DFT results

Y5CaAs6 (space group C2/m) by r2SCAN+rVV10 -> mean Ca Bader volume 13.6 Å³, mean Y Bader volume 15.6 Å³, mean As Bader volume 34.2 Å³
ScNaPo2 (space group R-3m) by r2SCAN+rVV10 shifted to the HSE06 gap -> calculated onset energy in excess of the band gap E_g 0.67 eV, direct absorption edge (α = 10 μm⁻¹) 1.95 eV, direct absorption coefficient at 589 nm 16 per μm, η_max of an ideal 0.5 μm thick solar cell (direct transitions only) 14.6 %